{"compound": "clean Co(0001) surface", "system": "surface Co atom (bonded to H and 9 Co, and to C of the adsorbate; level with the adsorbate-free surface's top heavy atom) beside intact adsorbed CoCp2, adsorption density 1.19 nm⁻²", "method": "RPBE ΔSCF on r²SCAN+rVV10 geometries", "remark": "its lab check passed, but had no case like this; partly dissociated, with a bond stretched by over 18%; its calibration, in a metal, may not carry over; at best metastable, as a reacted form is lower; about the mean of a spin-split line", "Co 2p3/2 BE (vs. EF, one-point calibration to experiment) [eV]": 778.17}